1. LaB2C4 (space group Cmmm): GGA-PBE density 4.28 g/cm3, energy above the lowest-energy combination of other phases 56 meV per atom, cohesive energy 7.14 eV atom⁻¹, N(EF) 0.16 per eV per atom
2. Fe4Nb4Si7 (space group I4/mmm): r²SCAN density 6.63 g/cm3, energy above the lowest-energy combination of other phases -25 meV per atom, cohesive energy 5.67 eV atom⁻¹, N(EF) 0.50 per eV per atom
3. TiRu2Ge (space group Fm-3m): r²SCAN density 9.73 g/cm3, energy above the lowest-energy combination of other phases -208 meV per atom, cohesive energy 6.05 eV atom⁻¹
4. RhTh2Si3 (space group Imm2): r²SCAN density 8.77 g/cm3, energy above the lowest-energy combination of other phases 34 meV per atom, cohesive energy 6.19 eV atom⁻¹, N(EF) 0.43 per eV per atom
5. TcP (space group P63/mmc): r²SCAN density 7.62 g/cm3, energy above the lowest-energy combination of other phases 181 meV per atom, cohesive energy 5.27 eV atom⁻¹, N(EF) 0.67 per eV per atom
6. RaMg2Sb2 (space group P-3m1): r2SCAN+rVV10 density 5.15 g/cm3, cohesive energy 3.08 eV atom⁻¹
7. AgYSe2 (space group R-3m): r2SCAN+rVV10 density 6.20 g/cm3, cohesive energy 4.62 eV atom⁻¹; vs expt.: AgYSe2 (orthorhombic, AgErSe2 type, P212121): density 5.79 g/cm³ (X-ray density)
8. D0c AlPt3: r²SCAN density 17.23 g/cm3, energy above the lowest-energy combination of other phases -32 meV per atom, cohesive energy 5.89 eV atom⁻¹, N(EF) 0.48 per eV per atom; vs expt.: AlPt3 (phase not stated): density 17.453 g/cm³ (X-ray)
9. TlSbSe2 (space group R-3m): r2SCAN+rVV10 density 7.13 g/cm3, energy above the lowest-energy combination of other phases 5 meV per atom, cohesive energy 3.02 eV atom⁻¹
10. IrThSb (space group F-43m): r²SCAN density 11.86 g/cm3, cohesive energy 6.26 eV atom⁻¹
11. Ni3HgBiS2 (space group R-3m): GGA-PBEsol density 9.36 g/cm3, N(EF) 0.47 per eV per atom
12. Sn2CsCl5 (space group Ima2): r2SCAN+rVV10 density 3.77 g/cm3, energy above the lowest-energy combination of other phases -13 meV per atom, cohesive energy 3.33 eV atom⁻¹
13. Zr2N2ICl (space group P2/m): r2SCAN+rVV10 density 5.34 g/cm3, energy above the lowest-energy combination of other phases -6 meV per atom, cohesive energy 5.99 eV atom⁻¹
14. Ca3BC2 (space group P4_2/mnm): GGA-PBEsol density 2.56 g/cm3, N(EF) 0.52 per eV per atom
15. TlLi6Si (space group P4/mmm): r²SCAN density 3.48 g/cm3, energy above the lowest-energy combination of other phases 28 meV per atom, cohesive energy 2.27 eV atom⁻¹, N(EF) 0.33 per eV per atom
16. AlSrSi (space group P6_3/mmc): GGA-PBEsol density 3.27 g/cm3, N(EF) 0.43 per eV per atom